r²SCAN predicts that GaAs (F-43m) with Y on 1.56% of the Ga sites (3.4×10²⁰ cm⁻³) (periodic array of neutral dopants, at the undoped r2SCAN lattice, no spin-orbit coupling) (remark: the same calculation in HSE06 missed its lab check) has a theoretical ΔE_g on doping (host-like band edges) of 0.046 eV.

r2SCAN ΔSCF gives a Ga atom (neighbours O at 1.87, 1.87, 1.95, 1.98 and 2.20 Å; nearest metal Ga at 2.89 Å; 2.14 Å from the defect) at an O vacancy (charge +2; the missing O was bonded to 2 In and 2 Ga; nearest metals Ga at 2.0 Å, Ga at 2.1 Å, In at 2.4 Å, In at 2.5 Å and Ga at 3.2 Å) in amorphous In-Ga oxide (In:Ga = 1:1) (remark: not checked against measurements; a learned potential made the glass; without the cell's charged background, about 0.2 eV higher per unit of positive charge) a Ga 2p XPS binding energy shift vs. the mean over Ga atoms in the defect-free film of 0.04 eV.

HSE06 gives Ir substituting for Zr in baddeleyite (ZrO2) (charge 0, spin 1/2, about C1 symmetry, nucleus: Zr with 7 O at 2.05 to 2.26 Å, 3.2 Å from the atom with the most spin) (remark: hardly checked against measurements for such a metal; the isotropic part is numerically unsure by about 3 MHz; the isotropic part lacks core polarization) a ⁹¹Zr isotropic hyperfine coupling constant of -16.0 MHz.

r²SCAN gives Ir substituting for Si in Si2CN4 [Aea2, no. 41] (remark: the spin is unsure) a no. of unpaired e⁻ (charge -4) of 1, a local magnetic moment on the Ir atom in charge state +2, within its PAW sphere of 0.27 μ_B, a local magnetic moment on the Ir atom in charge state 0, within its PAW sphere of 0.55 μ_B, a local magnetic moment on the Ir atom in charge state -2, within its PAW sphere of 0.62 μ_B and a local magnetic moment on the Ir atom in charge state -4, within its PAW sphere of 0.74 μ_B.